First-principles data

When ordered In0.5Ga0.5N in No. 8 (-0.8% uniaxial strain along [100]) is calculated with GGA-PBE, the mean electron mass is 0.05 electron masses. When Ti3SrBa2O9 in No. 99 (+2.4% biaxial strain in the (001) plane, other dimensions held) is calculated with GGA-PBEsol, the mean electron mass is 0.61 electron masses.